| Compound | Space group | System | Functional | Volume [Å³ per atom] |
|---|---|---|---|---|
| rhombohedral CaY2Pd2 | R-3, no. 148 | spin polarization neglected | r2SCAN+rVV10 | 24.3 |
| orthorhombic PrTeI | Pmmn, no. 59 | - | HSE06+D3 | 39.3 |
| tetragonal RbRu2S2 | I4/mmm, no. 139 | - | r²SCAN | 20.4 |
| hexagonal BaMn2Ru4O11 | P63mc, no. 186 | - | r²SCAN | 11.3 |
| LaZr4S8 | R-3m | - | r²SCAN | 24.3 |
| Li4GaF7 | F-43m | - | r2SCAN+rVV10 | 11.4 |
| trigonal Na2Zn2W2O9 | P-3c1, no. 165 | - | HSE06 | 12.0 |
| monoclinic InAl2P3 | Cc, no. 9 | - | r2SCAN+rVV10 | 21.9 |
| trigonal Sc6Sn2O | P-3m1, no. 164 | - | r2SCAN+rVV10 | 19.7 |
| rhombohedral Y16Hf15GeO56 | R-3m, no. 166 | - | r²SCAN | 12.9 |
| tetragonal Sr4Sn3O10 | I4/mmm, no. 139 | - | r²SCAN | 14.0 |
| triclinic TlGa28Al3O48 | P1, no. 1 | - | r2SCANh | 10.4 |